Simulation summary

Compound, Case, Functional, Remark, Effective correlation energy U_eff [eV]
oxygen interstitial (O_i) in amorphous Ga2O3, "at the position where it settles into a peroxide moiety at charge 0, one O bridging Ga atoms at 1.95 and 1.97 Å, the other bridging Ga atoms at 1.91 and 2.03 Å", HISS, "a learned potential made the glass; not checked against measurements, and a related check on crystals missed; a single hole may be bound too weakly; one site in one model; includes a lasting rearrangement of the glass", -0.96